HfZrTaSe6, sheet; PW91; work function φ 5.08 eV